Calculated properties

Formula & Space group & Method & Result & experiment \\
\hline
Ga1 Li1 O2 & Pbam & r2SCAN+rVV10 & volumetric mass density 4.25 g/cm³; cohesive energy (E$_{coh}$) 4.83 eV atom⁻¹ & Ga1 Li1 O2 (orthorhombic, Pna21): density = 4.175 g/cm³ \\
As6 K1 Te2 Th3 Y4 & P6$_{3}$/mmc & r2SCAN meta-GGA & shear modulus 38 GPa; E 97 GPa & - \\